DFT-HSE06 gives Al2O7Si2 (C2/m) a V/N of 9.7 Å³/atom.